Calculated properties

Formula  Symmetry  Case  Functional  Remark  Theoretical electronic band gap [eV]
cubic MgNbZnNi  No. 216  -  DFT-LDA  -  0.00
cubic LiVCoAl  No. 216  (001) biaxial strain, ε = +1.2%  HSE  -  0.87
rhombohedral Hg₇S₂Se₃Te₂  No. 160  lattice fixed to that of Cd₇S₂Se₃Te₂  HSE  -  0.00
In8NP7  P-4m2  -  HSE  -  0.71
rhombohedral NbBSe  No. 166  uniaxial strain ∥ [11̄00]: +0.75%  v2-sregTM  -  0.00
orthorhombic Ta₂W₂CN₃  No. 25  -  SCAN  -  0.00
monoclinic Cs₂Cd₂BrCl₅  No. 8  -  r2SCANh+SOC  -  4.30
orthorhombic Ba₂MnO₃  No. 71  -  r²SCAN  -  0.00
triclinic CdInGaTe₂S₂  No. 1  -  PBE0  -  2.54
orthorhombic Cd₄HgSeTe₄  No. 44  -  HSE  -  1.02
monoclinic InGaSeS  No. 6  -  HLE16  -  0.99
tetragonal Cs₂NaAuO  No. 123  -  PBEsol+D3  -  0.38
Y2AsN  P4/mmm  at 5 GPa  HSE  -  0.00
WNb2Mo3  P4/mmm  -  HSE  -  0.00
sanmartinite (zinc tungsten oxide)  -  uniaxial strain ∥ [010]: -2%  r2SCAN+SOC  -  3.30
Hf2PdIr  Fm-3m  on the lattice of Hf2MnIr  HSE  -  0.00
Ag2ScF5  Immm  -  optPBE-vdW  -  1.66
rhombohedral Ga₄C₃  No. 166  (0001) biaxial strain, ε = -1.6%  EV93  -  0.39
CrB-type strontium monosilicide  No. 63  -  r2SCAN+rVV10  -  0.00
Pt2Pd2Zn  C2/m  -  GGA-PBEsol  -  0.00
La3YIn4O12  Pm  -  DD-r2SCANH  -  5.23
cubic LiRhPdZn  No. 216  -  PBEsol+DMFT  -  0.00
cubic OsPdAs  No. 216  -  optB88-vdW  -  0.00
GaAlBSbP2  C2  -  M06  -  1.65
cubic HfZrZn₂  No. 225  -  DFT-LDA  -  0.00
orthorhombic Cd₂AlPN₄  No. 31  -  mBJ  -  2.09
rhombohedral La₂NiZn  No. 160  -  r²SCAN  -  0.00
trigonal Tl₃Ga₃S₃Te₂Se  No. 157  -  HSE06+D3(BJ)  -  0.16
YHfP2  R-3m  -  r2SCAN+SOC  -  0.00
PtAl4Sn  P4/mmm  -  HSE12s  -  0.00
tetragonal EuB₂  No. 139  -  HSE12s  not the ground state  0.00
orthorhombic Pb₂HfOS₃  No. 71  lattice fixed to that of Ba₂HfOS₃  HSE  -  1.58